DFT results

We ran PBE+D3(BJ) on B2NP (space group Cm, no. 8) and found that its lowest optical phonon at the zone centre (negative if imaginary) is 280.2 cm⁻¹.
When breithauptite (NiSb) (space group P6_3/mmc, no. 194) (uniaxially strained by +3% along [0001]) is calculated with r²SCAN, the lowest optical phonon at the zone centre (negative if imaginary) is 132.2 cm⁻¹, the resistivity from phonons at 300 K (in the basal plane) is 8.092 μΩ cm, the resistivity from phonons at 300 K (along c) is 9.855 μΩ cm, the electron-phonon coupling constant λ is 0.274 and the electrons' mean free path at 300 K is 12.33 nm.